DFT results

## hexagonal YH3O3 (P63/m)
HSE12s results
calculated band gap: 5.9 eV

## La3AuS6 (P-1), (110) surface, 3.6 Å film
SevenNet-0 (machine-learned potential) results
surface energy: 0.4 J/m²

## PtPd4Cu4 (001) (I4/mmm), 3.7 Å thick film
r²SCAN results
work function: 4.9 eV

## elemental gallium-III (110), 18.0 Å thick film
r2SCAN+rVV10 results
work function: 4.5 eV
observed: Ga (Cmce): work function = 4 eV

## Sc2Rh5P2 (P4/mmm), neutral phosphorus-site vacancy (VP), calculated in a cell of 36 atoms
r2SCAN+SOC results
density of states within about 0.4 eV of the Fermi level: 0.559 states/eV per atom

## CaTi2Ir3 (P4/mmm), neutral Ir interstitial, 54-atom cell
HSE results
remark: doubtful
density of states within about 0.4 eV of the Fermi level: 0.330 states/eV per atom

## Zr2TaFe (P4mm), (110) surface, 8.8 Å film
GGA-PBEsol results
work function: 4.0 eV

## MoAg3S4 (Fmm2)
r²SCAN results
density of states within about 0.4 eV of the Fermi level: 0.411 states/eV per atom

## beta-silver tetraiodocadmate (101) (I-42m), 5.7 Å thick film
HISS results
ionization energy: 7.1 eV

## Pd3TeSe3 (Cm)
rev-vdW-DF2 results
density of states within about 0.4 eV of the Fermi level: 0.512 states/eV per atom

## Ca4Au5Si3 (Cm), neutral gold-site vacancy (VAu) (site 3 of 5), 36 atoms per supercell, pure elements as reference
GGA-PBEsol results
formation energy: 1.6 eV

## Pt2Te (P63/mmc), substitutional iodine on the tellurium site (ITe), sublattice concentration 1/8
HSE results
density of states within about 0.4 eV of the Fermi level: 0.382 states/eV per atom

## RbEuS2O8 (C2/c)
HISS results
calculated gap between filled and empty levels: 4.475 eV
largest spin moment on one atom: 5.963 μB

## Zr3TaW8 (P3m1)
PET-OMat-S (machine-learned potential) results
formation energy: -0.1 eV per atom

## InGa2Al4N7 (R3m), C substituting for N (site 5 of 7), 1 in 21
r²SCAN results
lattice constant a: 3.170 Å
lattice constant c: 55.19 Å
mean distance from the doped site to its 4 nearest neighbours: 2.055 Å
change in volume per atom: 0.441 %

## strontium thioaluminate (Cccm)
HSE results
calculated band gap: 5.0 eV